SOGGA gives the calcium zinc silicide Ca3Zn2Si4 [C2/m, no. 12] a density of electronic states g(E) within roughly 0.2 eV on either side of the Fermi level of 0.315 states/eV per atom. HSE06 gives the calcium copper oxide Ca2Cu3O5 [Cmmm, no. 65] a density of electronic states g(E) within roughly 0.2 eV on either side of the Fermi level of 0.231 states/eV per atom. r²SCAN predicts that the (100) face of intermetallic V4Mo5 [I4/mmm, no. 139] (9.1 Å thick film) has a density of electronic states g(E) within roughly 0.2 eV on either side of the Fermi level of 1.287 states/eV per atom. HSE06 gives the (10-10) face of strontium platinum silicide SrPt3Si2 [P63/mmc, no. 194] (7.2 Å thick film) a density of electronic states g(E) within roughly 0.2 eV on either side of the Fermi level of 0.316 states/eV per atom. LDA predicts that the (010) surface of TiCo6Al5 [Cmmm] (18.1 Å film) has a density of electronic states g(E) within roughly 0.2 eV on either side of the Fermi level of 0.585 states/eV per atom. WC predicts that the (110) surface of TaMo [I4/mmm] (14.4 Å film) has a density of electronic states g(E) within roughly 0.2 eV on either side of the Fermi level of 0.926 states/eV per atom. PBEsol predicts that a (110)-oriented film of intermetallic Co3Pt2Al (~8 Å thick ({110} of the parent tetragonal lattice), outermost Al replaced by Mn) (remark: doubtful) has a density of electronic states g(E) within roughly 0.2 eV on either side of the Fermi level of 1.306 states/eV per atom. LDA predicts that the (100) surface of TiNi5Cu2 [I4/mmm] (7.2 Å film) has a density of electronic states g(E) within roughly 0.2 eV on either side of the Fermi level of 0.785 states/eV per atom.